Formula	Space group	System	Method	Remark	Result
zinc-blende BP	F-43m	Cl on P's site, charge +2, no free-carrier scattering, 1e20 defects/cm³	PBEsol (partly with r2SCAN force constants) + T-matrix and Boltzmann transport	the same calculation in r2SCAN missed its lab check on dopants that give free carriers; from a small supercell, whose images affect the defect strongly	lattice thermal conductivity κL at 300 K for a boundary mean free path of 20 nm 26.7 W m-1 K-1; lattice thermal conductivity κL at 300 K for a boundary mean free path of 100 nm 58.7 W m-1 K-1; lattice thermal conductivity κL at 300 K for a boundary mean free path of 1000 nm 97.0 W m-1 K-1
AlN	-	P substitutional on Al, direction-averaged, q = +2, n_def = 1e20 cm⁻³, carrier-phonon scattering not included	HSE06 (partly with r2SCAN force constants) + T-matrix and Boltzmann transport	the same calculation in r2SCAN missed its lab check on dopants that give free carriers; the defect's scattering is probably a little low	κL (300 K, defect IFC perturbation only) 256 W m-1 K-1
GaAs	-	Mo interstitial, neutral defects at 1e20 cm⁻³	r2SCAN + T-matrix and Boltzmann transport	this method missed its lab check	κ_lat at 300 K with defect-induced IFC changes alone (defect mass set to zero) 23.1 W m-1 K-1
cubic In2O3	-	Rh substitutional on In, indium site of S6 point symmetry, uncharged, [defect] = 1 × 10²⁶ m⁻³	HSE06 (partly with r2SCAN force constants) + T-matrix and Boltzmann transport	the same calculation in r2SCAN missed its lab check	lattice thermal conductivity κL at 300 K for a boundary mean free path of 20 nm 3.67 W m-1 K-1; lattice thermal conductivity κL at 300 K for a boundary mean free path of 100 nm 6.05 W m-1 K-1; lattice thermal conductivity κL at 300 K for a boundary mean free path of 1000 nm 10.0 W m-1 K-1
4H-SiC	-	Sn substitutional on C, 4H phase, defect on the C h site, charge state +2, without free-carrier scattering, orientationally averaged	PBEsol (partly with r2SCAN force constants) + T-matrix and Boltzmann transport	the same calculation in r2SCAN missed its lab check on dopants that give free carriers; the defect's scattering is probably a little low; rough, as it's largely extrapolated to long waves; rough, as its electronic state depends on the k-points; the force constants are rough; sensitive to a small gap between the defect's levels	phononic thermal conductivity at 300 K with 1 × 10²¹ defects per cubic centimetre 29.5 W m-1 K-1
cubic C	Fd-3m	substitutional Se, neutral defects at 1e20 cm⁻³	HSE06 (partly with r2SCAN force constants) + T-matrix and Boltzmann transport	the same calculation in r2SCAN missed its lab check; from a small supercell, whose images affect the defect strongly; rough, as an atom is too loosely held to be harmonic; rough, as it relaxed to another structure than r2SCAN's; that move may be an artifact of one k-point; rough, as its distortion may be an artifact of one k-point	lattice thermal conductivity κL at 300 K for a boundary mean free path of 20 nm 57.5 W m-1 K-1; lattice thermal conductivity κL at 300 K for a boundary mean free path of 100 nm 132 W m-1 K-1; lattice thermal conductivity κL at 300 K for a boundary mean free path of 1000 nm 202 W m-1 K-1
α-Al2O3	R-3c	P on O's site, neutral, 1 unpaired electron, averaged over directions	HSE06 (partly with r2SCAN force constants) + T-matrix and Boltzmann transport	the same calculation in r2SCAN missed its lab check; leaves out scattering by the defect's spin or reorientation	lattice thermal conductivity at 300 K for a defect concentration of 1 × 10¹⁷ cm⁻³ 37.3 W m-1 K-1; lattice thermal conductivity (LTC) with 1 × 10^18 defects/cm^3 at T = 300 K 37.2 W m-1 K-1; kL (300 K, defect conc. 1e19 cm⁻³) 35.9 W m-1 K-1; κ_latt(300 K) at a defect concentration of 1×10²⁰ cm⁻³ 28.2 W m-1 K-1; phononic thermal conductivity at 300 K with 1 × 10²¹ defects per cubic centimetre 14.4 W m-1 K-1
baddeleyite-type HfO2	-	H substitutional on O, threefold-coordinated O site, +1 charge state, free-carrier scattering neglected, defect concentration 1×10²⁰ cm⁻³, lattice parameters a < b < c	PBEsol (partly with r2SCAN force constants) + T-matrix and Boltzmann transport	the same calculation in r2SCAN missed its lab check on dopants that give free carriers; the defect's scattering is probably a little low; the host's anharmonic force constants fit less well than usual	κL along a at 300 K 12.1 W m-1 K-1; b-axis lattice thermal conductivity κ_lat at 300 K 13.8 W m-1 K-1; lattice contribution to the thermal conductivity normal to both the a and b axes at 300 K 10.5 W m-1 K-1
beta-Si3N4	P6_3/m	Sn substitutional on Si, q = -2, Sn relaxed off-site to a vacancy–interstitial-like geometry, no electron–phonon scattering, defect density 1e20 cm⁻³	PBEsol (partly with r2SCAN force constants) + T-matrix and Boltzmann transport	the same calculation in r2SCAN missed its lab check on dopants that give free carriers; the defect's scattering is probably a little low; this method makes the pure crystal's conductivity far too high	κ_lat perpendicular to c at 300 K 42.9 W m-1 K-1; κph(300 K) along c 74.2 W m-1 K-1
alpha-Ga2O3	R-3c	Ti substitutional on Ga, direction-averaged, q = +1, n_def = 1e20 cm⁻³, carrier-phonon scattering not included	HSE06 (partly with r2SCAN force constants) + T-matrix and Boltzmann transport	the same calculation in r2SCAN missed its lab check on dopants that give free carriers; the defect's scattering is probably a little low	κL (300 K, defect IFC perturbation only) 14.3 W m-1 K-1
cubic BN	F-43m	Fe substitutional on B, charge state +1, free-carrier scattering neglected, defect concentration 1 × 10²⁰ cm⁻³	HSE06 (partly with r2SCAN force constants) + T-matrix and Boltzmann transport	the same calculation in r2SCAN missed its lab check on dopants that give free carriers; the defect's scattering is probably a little low; from a small supercell, whose images affect the defect strongly	κL (300 K, defect IFC perturbation only) 585 W m-1 K-1
GaN	-	Mn substitutional on Ga, 1 × 10^20 defects per cm^3, each with charge -1 and 5 unpaired electrons, no scattering by free carriers, mean over crystal directions	HSE06 (partly with r2SCAN force constants) + T-matrix and Boltzmann transport	the same calculation in r2SCAN missed its lab check on dopants that give free carriers; the defect's scattering is probably a little low; leaves out scattering by the defect's spin or reorientation	κL (300 K, defect IFC perturbation only) 164 W m-1 K-1
MgO	-	Ge substitutional on Mg, neutral charge state	PBEsol (partly with r2SCAN force constants) + T-matrix and Boltzmann transport	the same calculation in r2SCAN missed its lab check	lattice thermal conductivity at 300 K for a defect concentration of 1 × 10¹⁷ cm⁻³ 54.2 W m-1 K-1; lattice thermal conductivity (LTC) with 1 × 10^18 defects/cm^3 at T = 300 K 54.0 W m-1 K-1; kL (300 K, defect conc. 1e19 cm⁻³) 52.0 W m-1 K-1; κ_latt(300 K) at a defect concentration of 1×10²⁰ cm⁻³ 41.3 W m-1 K-1; phononic thermal conductivity at 300 K with 1 × 10²¹ defects per cubic centimetre 20.5 W m-1 K-1
InAs	-	Sb substitutional on In, charge state +2, free-carrier scattering neglected, defect concentration 1 × 10²⁰ cm⁻³	HSE06 (partly with r2SCAN force constants) + T-matrix and Boltzmann transport	the same calculation in r2SCAN missed its lab check on dopants that give free carriers	phonon thermal conductivity at 300 K with the defect's mass mismatch but unchanged force constants 27.2 W m-1 K-1
GaSb	-	-	r2SCAN + Boltzmann transport (3- and 4-phonon and isotope scattering)	only informally compared with measurements	lattice thermal conductivity κL at 300 K for a boundary mean free path of 20 nm 4.59 W m-1 K-1; lattice thermal conductivity κL at 300 K for a boundary mean free path of 100 nm 11.0 W m-1 K-1; lattice thermal conductivity κL at 300 K for a boundary mean free path of 1000 nm 23.5 W m-1 K-1
ZnO	-	Fe substitutional on Zn, charge state +1, 5 unpaired electrons, free-carrier scattering neglected, directionally averaged	PBEsol (partly with r2SCAN force constants) + T-matrix and Boltzmann transport	the same calculation in r2SCAN missed its lab check on dopants that give free carriers; the defect's scattering is probably a little low; leaves out scattering by the defect's spin or reorientation	lattice thermal conductivity at 300 K for a defect concentration of 1 × 10¹⁷ cm⁻³ 46.4 W m-1 K-1; lattice thermal conductivity (LTC) with 1 × 10^18 defects/cm^3 at T = 300 K 46.3 W m-1 K-1; kL (300 K, defect conc. 1e19 cm⁻³) 46.0 W m-1 K-1; κ_latt(300 K) at a defect concentration of 1×10²⁰ cm⁻³ 43.0 W m-1 K-1; phononic thermal conductivity at 300 K with 1 × 10²¹ defects per cubic centimetre 29.8 W m-1 K-1
rhombohedral GaInZnO4	R3m	Li substitutional on In, ordered host, defect charge -2, defect density 1E20/cm³, carrier scattering of phonons omitted, direction-averaged	HSE06 (partly with r2SCAN force constants) + T-matrix and Boltzmann transport	the same calculation in r2SCAN missed its lab check on dopants that give free carriers; the real, disordered material conducts heat much less well; rough, as an atom is too loosely held to be harmonic	phonon thermal conductivity at 300 K with the defect's mass mismatch but unchanged force constants 23.4 W m-1 K-1
Si	-	substitutional Fe, q = -1, 1 unpaired spin, without phonon-carrier scattering	PBEsol (partly with r2SCAN force constants) + T-matrix and Boltzmann transport	the same calculation in r2SCAN missed its lab check on dopants that give free carriers; leaves out scattering by the defect's spin or reorientation; rough, as it's largely extrapolated to long waves; rough, as its electronic state depends on the k-points	phononic thermal conductivity at 300 K with 1 × 10²¹ defects per cubic centimetre 11.7 W m-1 K-1
wurtzite InN	P63mc	H on N's site, charge +2, no free-carrier scattering, 1e20 defects/cm³	r2SCAN + T-matrix and Boltzmann transport	this method missed its lab check on dopants that give free carriers; the defect's scattering is probably a little low; rough, as an atom is too loosely held to be harmonic	κ_lat perpendicular to c at 300 K 38.6 W m-1 K-1; κph(300 K) along c 39.8 W m-1 K-1
Ge	-	substitutional Y, 1E20 defects/cm3 of charge -1, Y relaxes away from the ideal site, phonon scattering by carriers not included	PBEsol (partly with r2SCAN force constants) + T-matrix and Boltzmann transport	the same calculation in r2SCAN missed its lab check on dopants that give free carriers; from a small supercell, whose images affect the defect strongly; the host's gap nearly or wholly closes in this functional; rough, as an atom is too loosely held to be harmonic; rough, as it relaxed to another structure than r2SCAN's; that move may be an artifact of one k-point; rough, as its distortion may be an artifact of one k-point	phonon thermal conductivity at 300 K with the defect's mass mismatch but unchanged force constants 49.1 W m-1 K-1; κL (300 K, defect IFC perturbation only) 16.1 W m-1 K-1
c-BAs	-	Mg interstitial, charge state +2, free-carrier scattering neglected	PBEsol (partly with r2SCAN force constants) + T-matrix and Boltzmann transport	the same calculation in r2SCAN missed its lab check on dopants that give free carriers; from a small supercell, whose images affect the defect strongly	lattice thermal conductivity at 300 K for a defect concentration of 1 × 10¹⁷ cm⁻³ 1230 W m-1 K-1; lattice thermal conductivity (LTC) with 1 × 10^18 defects/cm^3 at T = 300 K 1030 W m-1 K-1; kL (300 K, defect conc. 1e19 cm⁻³) 492 W m-1 K-1; κ_latt(300 K) at a defect concentration of 1×10²⁰ cm⁻³ 167 W m-1 K-1; phononic thermal conductivity at 300 K with 1 × 10²¹ defects per cubic centimetre 72.1 W m-1 K-1
zinc-blende GeSi	F-43m	Hf on Ge's site, ordered model, neutral, Hf relaxed off the site	r2SCAN + T-matrix and Boltzmann transport	this method missed its lab check; rough, as it's largely extrapolated to long waves; the real, disordered material conducts heat much less well	phononic thermal conductivity at 300 K with 1 × 10²¹ defects per cubic centimetre 9.27 W m-1 K-1
AlAs	-	Be substitutional on Al, charge state -1, free-carrier scattering neglected, defect concentration 1 × 10²⁰ cm⁻³	HSE06 (partly with r2SCAN force constants) + T-matrix and Boltzmann transport	the same calculation in r2SCAN missed its lab check on dopants that give free carriers	phonon thermal conductivity at 300 K with the defect's mass mismatch but unchanged force constants 88.5 W m-1 K-1
InP	-	Sb substitutional on P, neutral charge state	r2SCAN + T-matrix and Boltzmann transport	this method missed its lab check	lattice thermal conductivity at 300 K for a defect concentration of 1 × 10¹⁷ cm⁻³ 63.8 W m-1 K-1; lattice thermal conductivity (LTC) with 1 × 10^18 defects/cm^3 at T = 300 K 60.8 W m-1 K-1; kL (300 K, defect conc. 1e19 cm⁻³) 47.5 W m-1 K-1; κ_latt(300 K) at a defect concentration of 1×10²⁰ cm⁻³ 28.0 W m-1 K-1; phononic thermal conductivity at 300 K with 1 × 10²¹ defects per cubic centimetre 13.6 W m-1 K-1